[r2SCAN+D4] CsInSe2 (space group C2/c): cell volume per atom = 37 Å³/atom
[rSCAN] Zn2Si (space group P-3m1): cell volume per atom = 14 Å³/atom
[DFT-PBEsol] Zr2Mo3N5 (space group P-6m2): cell volume per atom = 11 Å³/atom
[DFT-r2SCAN] ordered Mg0.4Hg0.2Zn0.4Se (space group R3m), uniaxially strained by +3% along [11-20]: cell volume per atom = 26 Å³/atom